Calculated properties

r2SCAN predicts that Ba2OS [Pnma] has a volume of 27.6 A^3/atom.

r2SCAN predicts that Cs2YF5 [P4/mmm] has a volumetric mass density of 3.70 g/cm^3, an E$_{hull}$ (compound itself excluded from the hull) of 51 meV per atom and a cohesion energy of 4.91 eV per atom.

r2SCAN+rVV10 gives GdOBr [R-3m] a maximum local magnetic moment of 6.86 μB, a μ_0M_s of 0.00 T and an E(lowest non-FM order) − E(FM) of -4 meV per magnetic atom.

r2SCAN predicts that FeNi$_3$Be$_4$ [Im-3m] (remark: the magnetic order is undecided) has a maximum local magnetic moment of 1.58 μB, a μ_0M_s of 0.00 T, a magnitude of the spin polarization at the Fermi level of 0.0 % and an E(lowest non-FM order) − E(FM) of -4 meV per magnetic atom.

r2SCANh gives LuF3 [Cmcm] a calculated minimum direct energy gap of 9.83 eV, a volumetric mass density of 8.50 g/cm^3 and an E$_{hull}$ (compound itself excluded from the hull) of 33 meV per atom. In the lab, LuF3 (Pnma) shows a density of 8.3 g/cm³.

r2SCAN gives Li5Mo3O8 [R3m] a formation energy of -2.21 eV per atom.

r2SCAN predicts that tetragonal YOF [P4/nmm] has a net spin moment of 0.00 μB/atom.

r2SCAN+D4 predicts that C2NCl3 [P21/m] has a volumetric mass density of 1.85 g/cm^3 and an E$_{hull}$ (compound itself excluded from the hull) of 283 meV per atom.

r2SCAN predicts that Rh$_4$Cu$_2$P$_3$ [P-3m1] has a volume of 13.7 A^3/atom.

PBE gives WB$_6$ [C222$_1$] a formation energy of -0.08 eV per atom.

r2SCANh predicts that NaAlS$_2$ [R-3m] has a calculated minimum direct energy gap of 4.25 eV, a volumetric mass density of 2.66 g/cm^3 and an E$_{hull}$ (compound itself excluded from the hull) of 43 meV per atom.

PBEsol gives Pr$_2$CuSb$_4$ [P-4m2] a volume of 26.1 A^3/atom.

PBE predicts that D022 VNi$_3$ has a modulus of rigidity of 102 GPa and a modulus of elasticity in tension of 264 GPa.

PBE predicts that VCoB$_8$ [P2$_1$/c] has a formation energy of -0.18 eV per atom.

r2SCAN predicts that RbLi2SbS4 [I-42m] has a net spin moment of 0.00 μB/atom.

r2SCANh gives CaY$_2$S$_4$ [Pnma] a volume of 23.7 A^3/atom.

PBE predicts that MnCo$_3$N [Pm-3m] has a formation energy of -0.03 eV per atom.

r2SCAN predicts that La$_2$NbReN$_6$ [R3] has a formation energy of -1.16 eV per atom.

HSEsol gives Zn$_2$SiSe$_4$ [I-42m] a net spin moment of 0.00 μB/atom.

r2SCAN+rVV10 predicts that Hg$_4$OF$_2$ [Cc] has a calculated band-gap energy of 1.01 eV.

r2SCAN gives Ba(PF$_6$)$_2$ [P-1] a high-frequency dielectric constant ε$_∞$ (r2SCAN) of 1.98.

r2SCAN gives V2TeCl2 [P63/mmc] a calculated band-gap energy of 1.75 eV.

evGW0 from r2SCAN predicts that celestine (SrSO$_4$) has a minimum vertical QP gap in eigenvalue-only self-consistent GW with fixed W (evGW0) of 10.08 eV.

PBE gives Ag2Se7S8 [C2] a net spin moment of 0.00 μB/atom.